## AlMn$_2$Mo [Fm$\bar{3}$m, #225], neutral manganese on the molybdenum site, 32-atom host supercell
r²SCAN results
remark: doubtful: the run may have ended in a false, metastable or unconverged electronic or spin state
near-E$_F$ spin polarization: 7.46 %
total magnetization of the cell: 44.65 μB

## V$_2$TiHfSe$_8$, neutral hafnium on the vanadium site in a sheet, 36-atom host supercell
HSE results
remark: doubtful
near-E$_F$ spin polarization: 40.80 %
total magnetization of the cell: 6.964 μB
largest single-site spin moment (m$_{max}$): 1.618 μB

## BaMnPF [P4/nmm]
GGA-PBEsol results
remark: doubtful: the average over energy may be far from the value at the Fermi level itself, and can even change the other way
near-E$_F$ spin polarization: -60.32 %

## Ni$_2$Co$_2$GeSi$_3$(110) surface [Fmm2, #42], 11.0-Å-thick slab
HSE results
remark: doubtful
near-E$_F$ spin polarization: 13.63 %

## Ru$_2$Ag$_3$LiO$_6$ [C2/m, #12], aluminum-on-ruthenium substitution, 1/6 substitution
r²SCAN results
near-E$_F$ spin polarization: -92.91 %

## AlNi$_9$Ta$_2$ [P4/mmm, #123], manganese-on-tantalum substitution, 1/8 substitution
r²SCAN results
near-E$_F$ spin polarization: 4.07 %
total magnetization of the cell: 5.085 μB
largest single-site spin moment (m$_{max}$): 3.993 μB

## Al$_3$Dy, thin (111)-oriented layer, ≈7 Å thick, Dy → Sc substitution at the outermost Dy sites
r²SCAN results
remark: doubtful
near-E$_F$ spin polarization: -24.60 %

## L12 TiPt3 [Pm-3m], Ru substituting for Ti, 1 in 8
HSE12s results
near-E$_F$ spin polarization: -24.42 %
total magnetization of the cell: 4.997 μB
largest single-site spin moment (m$_{max}$): 3.158 μB

## TaCoAl2 [P4/mmm], (110) surface, 6.0 Å film
r²SCAN results
remark: doubtful
near-E$_F$ spin polarization: 0.84 %

## Cu$_5$Ni$_2$Co(11$\bar{2}$0) surface [R3m, #160], 3.7-Å-thick slab
GGA-PBEsol results
near-E$_F$ spin polarization: -68.18 %
largest single-site spin moment (m$_{max}$): 1.926 μB

## Eu2PI [R-3m]
GGA-PBEsol results
near-E$_F$ spin polarization: 97.10 %
largest single-site spin moment (m$_{max}$): 6.769 μB

## Cu$_2$NiPt [I$\bar{4}$m2, #119], cobalt-on-copper substitution (site 1 of 2), 10% Co doping
r²SCAN results
near-E$_F$ spin polarization: -52.35 %
total magnetization of the cell: 6.016 μB
largest single-site spin moment (m$_{max}$): 2.090 μB